α-quartz SiO2 (P3221), B on Si's site next to P on Si's site, charge 0, atom: P with 4 O at 1.46 to 1.58 Å, part of the defect by HSE06 ΔSCF on r²SCAN geometries (remark: such values missed their lab check, which had only other elements) => P 2p core-level binding energy shift relative to substitutional P on the Si site in charge state +1 -2.42 eV
zinc-blende GaP (F-43m), interstitial phosphorus (P_i), charge +1, atom: P with 2 P at 2.19 Å and 1 Ga at 2.22 Å, part of the defect by r²SCAN ΔSCF (remark: such values missed their lab check, which had only other elements) => P 2p core-electron binding energy shift (ΔCEBE) relative to the pristine lattice 0.69 eV, P 2p initial-state CLS vs. defect-free bulk 0.59 eV, final-state term of the P 2p CLS (referenced to the defect-free bulk) 0.10 eV
wurtzite GaN, oxygen-phosphorus pair (ON–PN), charge +1, atom: P with 4 Ga at 2.20 to 2.21 Å, part of the defect by PBEsol ΔSCF on r²SCAN geometries (remark: such values missed their lab check, which had only other elements) => P 2p core-level binding energy shift relative to substitutional P on the Ga site in charge state +2 -5.25 eV
4H-SiC, phosphorus-oxygen pair (P_Si–O_i), 4H polytype, charge -1, on the Si site with 4 C at 1.88 to 1.89 Å, atom: P with 1 O at 1.77 Å and 4 C at 1.88 to 1.92 Å, part of the defect by r²SCAN ΔSCF (remark: such values missed their lab check, which had only other elements) => P 2p core-level binding energy shift relative to substitutional P on the Si site in charge state +1 -0.94 eV, initial-state P 2p binding-energy shift with respect to the P_Si defect with charge +1 -0.84 eV, final-state contribution to the P 2p core-level shift relative to P on the Si site in charge state +1 -0.10 eV
zinc-blende InP (F-43m), phosphorus antisite on the indium site (PIn), charge 0, atom: P with 3 P at 2.24 Å, part of the defect by r²SCAN ΔSCF (remark: such values missed their lab check, which had only other elements; one k-point can split like atoms by about 0.3 eV) => P 2p core-electron binding energy shift (ΔCEBE) relative to the pristine lattice 1.70 eV, P 2p initial-state CLS vs. defect-free bulk 1.54 eV, final-state term of the P 2p CLS (referenced to the defect-free bulk) 0.16 eV
diamond-cubic Ge (Fd-3m), phosphorus-oxygen pair (P_Ge–O_i), at the measured lattice, charge +1, atom: P with 1 O at 1.57 Å and 3 Ge at 2.38 to 2.39 Å, part of the defect by r²SCAN ΔSCF (remark: such values missed their lab check, which had only other elements; one k-point can split like atoms by about 0.3 eV) => P 2p core-level binding energy shift relative to substitutional P on the Ge site in charge state +1 1.03 eV, initial-state P 2p binding-energy shift with respect to the P_Ge defect with charge +1 0.70 eV, final-state contribution to the P 2p core-level shift relative to P on the Ge site in charge state +1 0.33 eV
beta-Si3N4 (P63/m), Ge on Si's site next to P on Si's site, charge -1, atom: P with 3 N at 1.73 to 1.77 Å, part of the defect by r²SCAN ΔSCF (remark: such values missed their lab check, which had only other elements) => P 2p core-level binding energy shift relative to substitutional P on the Si site in charge state +1 -3.45 eV, initial-state P 2p binding-energy shift with respect to the P_Si defect with charge +1 -3.37 eV, final-state contribution to the P 2p core-level shift relative to P on the Si site in charge state +1 -0.08 eV
pseudomorphic In0.5Ga0.5P/GaAs(001), P atom (bonded to 2 Ga at 2.38 to 2.39 Å and 2 In at 2.52 to 2.53 Å; 6.3 Å into the In0.5Ga0.5P from the interface) in a stack by r²SCAN ΔSCF on HSE06 geometries (remark: atoms' shifts narrowly missed their lab check; one small model of the interface; the alloy is an ordered stand-in) => P 2p CLS vs. mean BE inside In0.5Ga0.5P 0.00 eV
fully strained GaP epilayer on (001)-oriented silicon, P atom (bonded to 4 Ga at 2.36 to 2.37 Å; 6.8 Å into the GaP from the interface) in a stack by r²SCAN ΔSCF on HSE06 geometries (remark: atoms' shifts narrowly missed their lab check; one small model of the interface) => P 2p CLS vs. mean BE inside GaP 0.00 eV
wurtzite AlN (P63mc), P on N's site, charge 0, atom: P with 4 Al at 2.18 to 2.22 Å, part of the defect by HSE06 ΔSCF on r²SCAN geometries (remark: such values missed their lab check, which had only other elements) => P 2p core-level binding energy shift relative to substitutional P on the Al site in charge state +2 -7.66 eV
bixbyite In2O3, substitutional phosphorus impurity at the oxygen site (PO), charge +1, atom: P with 1 O at 1.70 Å and 3 In at 2.34 to 2.53 Å, part of the defect by PBEsol ΔSCF on r²SCAN geometries (remark: such values missed their lab check, which had only other elements) => P 2p core-level binding energy shift relative to substitutional P on the In site in charge state +2 -4.14 eV
Al2O3 on the In-terminated (001) face of InP, P atom (bonded to 4 In at 2.52 to 2.65 Å; 2.0 Å into the InP from the interface) in a stack by HSE06 ΔSCF (remark: atoms' shifts narrowly missed their lab check; one small model of the interface) => P 2p CLS vs. mean BE inside InP -0.07 eV
zinc-blende SiGe (F-43m), P on Ge's site next to interstitial O, an ordered alloy, charge +1, atom: P with 4 Si at 2.29 to 2.37 Å and 1 O at 2.80 Å, part of the defect by HSE06 ΔSCF on r²SCAN geometries (remark: such values missed their lab check, which had only other elements; one k-point can split like atoms by about 0.3 eV) => P 2p core-level binding energy shift relative to substitutional P on the Ge site in charge state +1 -0.23 eV
InGaZnO4 (P2/m), substitutional phosphorus impurity at the oxygen site (PO), Ga and Zn ordered in rows, charge +1, on the O site with 2 Ga at 1.90 Å and 2 Zn at 1.99 to 2.34 Å, atom: P with 1 O at 1.71 Å, 1 Zn at 2.15 Å and 2 Ga at 2.28 Å, part of the defect by r²SCAN ΔSCF (remark: such values missed their lab check, which had only other elements) => P 2p core-level binding energy shift relative to substitutional P on the O site in charge state -1 2.93 eV, initial-state P 2p binding-energy shift with respect to the P_O defect with charge -1 2.56 eV, final-state contribution to the P 2p core-level shift relative to P on the O site in charge state -1 0.37 eV
Si2N2O (Cmc21), B on Si's site next to P on Si's site, charge 0, atom: P with 1 O at 1.48 Å and 3 N at 1.68 Å, part of the defect by r²SCAN ΔSCF (remark: such values missed their lab check, which had only other elements) => P 2p core-level binding energy shift relative to substitutional P on the Si site in charge state +1 -1.90 eV, initial-state P 2p binding-energy shift with respect to the P_Si defect with charge +1 -1.97 eV, final-state contribution to the P 2p core-level shift relative to P on the Si site in charge state +1 0.07 eV
alpha-Al2O3 (R-3c), P on O's site, charge +1, atom: P with 1 O at 1.84 Å and 4 Al at 2.13 to 2.34 Å, part of the defect by HSE06 ΔSCF on r²SCAN geometries (remark: such values missed their lab check, which had only other elements) => P 2p core-level binding energy shift relative to substitutional P on the Al site in charge state +2 -6.89 eV